DFT results

At the r2SCAN+rVV10 level, CoSb2Te5 (P3) shows an enthalpy of formation of -0.08 eV per atom.
At the r2SCAN level, FeRhAl2 (I4/mmm, no. 139) shows an elastic shear modulus of 94 GPa and a modulus of elasticity in tension of 237 GPa.
According to r2SCAN+rVV10, Sr(CF4)6(PF6)2 (R-3) has a net magnetization of 0.00 Bohr magnetons per atom.
At the r2SCAN+rVV10 level, AgBi2GaO5 (P21/c) shows a density of 8.36 g/cc, an energy above the convex hull of competing phases of 87 meV/atom and an atomization energy per atom of 4.15 eV per atom.